With r2SCAN+rVV10, we obtain for orthorhombic CaZrO3(010) with a tetragonal NbPd3(001) overlayer a shortest interatomic distance across the interface of 2.00 Å and an interface dipole barrier of 1.68 eV.

Calculations on P213 ZrOS(100) on Fm-3m MgS(100) with r2SCAN+rVV10 with HSE06 band edges yield a barrier height for holes going from ZrOS to MgS of 0.0357 eV and a barrier height for electrons going from MgS to ZrOS of -0.317 eV.

Calculations on the Ba0.5Pb0.5HfO3/BaSnO3 heterojunction on BaSnO3(001) with a dielectric-dependent hybrid with spin–orbit coupling yield a barrier height for holes going from Ba0.5Pb0.5HfO3 to BaSnO3 of 0.892 eV, a computed band gap of Ba0.5Pb0.5HfO3 of 4.46 eV and a computed band gap of BaSnO3 of 3.03 eV.

Calculations on the trigonal SnSe2(0001)/tetragonal SnO2(110) interface, fit 2 with r2SCAN+rVV10 with HSE06 band edges yield a barrier height for holes going from SnSe2 to SnO2 of 2.46 eV and a barrier height for electrons going from SnO2 to SnSe2 of 0.873 eV.

Calculations on the HfO2(010) [Pbca]/rhombohedral Bi2Te2S(0001) interface with r2SCAN+rVV10 with HSE06 band edges yield a barrier height for holes going from HfO2 to Bi2Te2S of -2.83 eV and a barrier height for electrons going from Bi2Te2S to HfO2 of 2.94 eV.

With r2SCAN+rVV10, we obtain for orthorhombic SrZrO3(001) with a hexagonal Mg(0001) overlayer (remark: this method failed a lab check: work of separation) an interfacial work of separation of 0.909 J m⁻².

With r2SCAN+rVV10, we obtain for tetragonal BaSrTi2O6(110) [perovskite (100)] with an orthorhombic Sr3Sn2O7(100) overlayer an interfacial work of separation of 3.00 J m⁻², a shortest interatomic distance across the interface of 1.94 Å and an interface dipole barrier of -2.70 eV.

Calculations on Ti(0001)/orthorhombic perovskite-structured LaScO3(100) with r2SCAN+rVV10 yield a vertical distance across the interface of 1.23 Å.

With r2SCAN+rVV10 with HSE06 band edges, we obtain for the cubic CaO(100)/monoclinic Gd3BiO3(20-1) interface (remark: 4f levels left out) a barrier height for holes going from CaO to Gd3BiO3 of -4.09 eV and a barrier height for electrons going from Gd3BiO3 to CaO of 0.602 eV.

With r2SCAN, we obtain for Zn3Al2S6 [C2] a computed lowest direct bandgap of 3.22 eV.

With r2SCAN+rVV10 with HSE06 band edges, we obtain for Pmn21 Cu2MgSiS4(010) on R-3m NaInSe2(01-12) a barrier height for holes going from Cu2MgSiS4 to NaInSe2 of 1.01 eV and a barrier height for electrons going from NaInSe2 to Cu2MgSiS4 of 2.34 eV.

Calculations on I4/mmm Mn2Au(001) on Fm-3m Cu(100) with r2SCAN+rVV10 yield an interfacial work of separation of 2.83 J m⁻², a shortest interatomic distance across the interface of 2.45 Å and a contact potential across the interface of 0.0118 eV.